| Compound | Space group | Case | observed | Theory | Result |
|---|---|---|---|---|---|
| In₃Se₄ | P3̄m1, no. 164 | - | - | r2SCAN+rVV10 | E_f -0.6 eV atom⁻¹ |
| vacancy-ordered double perovskite rubidium hexachlorotitanate(IV) | Fm3̄m, no. 225 | - | - | DFT-HSE06 | computed smallest valence-to-conduction band separation at the same k-point 3.48 eV; computed electronic band gap Eg with SOC included 3.43 eV |
| CaGe | Cmcm, no. 63 | - | - | DFT-PBEsol | G 36 GPa; Young's modulus E 88 GPa |
| Ni₃Ga₂Al | P6/mmm, no. 191 | spin-orbit: if heavy | - | phonons alone in r2SCAN, at 300 K | intrinsic (phonon-limited) resistivity ρe-ph at T = 300 K (r²SCAN plus SOC correction, if any) 6.96 μΩ-cm; electron λ_mfp (300 K, r2SCAN, any SOC correction applied) 16.7 nm |
| ZnSnO2F2 | Pmma | element: Sn | - | r2SCAN, harmonic | one-dimensional root-mean-square displacement of tin at 298 K from r2SCAN 0.058 Å |
| Pd₄Au₆Po₄Te₇ | C2/m, no. 12 | - | - | r2SCAN+rVV10 | average volume per atom 24 Å3/atom |
| In₁₆O₁₇ | Cm, no. 8 | temperature: 900, bands: hse06, carriers: electrons, doping: 19 | - | AMSET without the carriers' screening of phonons (r2SCAN's bands fitted to HSE06's, with spin-orbit coupling) | n-type Seebeck coefficient S (10¹⁹ cm⁻³, 900 K, AMSET) -249 μV/K; n-type PF_max at 900 K calculated with AMSET 3.3 μW/(cm K²); peak n-type thermoelectric power factor S²σ at 900 K along the most favorable axis, from AMSET 4.8 μW/(cm K²); thermoelectric power factor (PF) anisotropy ratio, best/worst axis, with electron doping optimised for the best axis (AMSET, T = 900 K) 1.9; maximum figure of merit zT under electron doping at 900 K using an assumed lattice thermal conductivity 0.24 |
| dititanium trioxide | Pca2₁, no. 29 | - | Ti2O3 (R-3c): density = 4.59 g/cm³ | r2SCAN+U | volumetric mass density 4.49 g/cm^3 |